Simulation summary

MnFeSi5 in P2/m by r²SCAN => net magnetic moment μ 0.00 μB/atom
Mg₃GeO₅ in Cmcm, orthorhombic by r²SCAN => net magnetic moment μ 0.00 μB/atom
AgTiO₂ in C2/m, monoclinic by r²SCAN+U => net magnetic moment μ 0.01 μB/atom
PtGaSi₂ in P3̄m1, trigonal by r²SCAN => net magnetic moment μ 0.00 μB/atom